Within HSE06 ΔSCF on r2SCAN geometries, an O atom (neighbours Ga at 1.81 Å (which has 4 O), Ga at 1.83 Å (4 O), In at 2.26 Å (3 O); 2.77 Å from the defect) at an O vacancy holding one H (charge -1; as H on metal; the missing O was bonded to 4 In; nearest metals In at 1.9 Å, In at 2.0 Å, In at 2.5 Å, In at 2.7 Å and Ga at 3.6 Å) in InGaZnO4 in a low-density amorphous state at 5.53 g/cm³ (remark: not checked against measurements; a learned potential made the glass; metals trap two of the electrons, and in HSE06 such forms are almost never as stable as charge +1; includes a lasting rearrangement of the glass; without the cell's charged background, about 0.2 eV higher per unit of positive charge) is found to have an O 1s BE shift vs. mean O BE of the defect-free film of 0.12 eV.

Au_i in quartz (silicon(IV) oxide) in P3_221 (charge +1, atom: O with 2 Si at 1.68 to 1.69 Å and 1 Au at 2.07 Å, 2.1 Å from the defect) was studied in PBEsol ΔSCF on r2SCAN geometries (remark: such values missed their lab check), where its O 1s XPS chemical shift relative to the defect-free host equals 1.87 eV.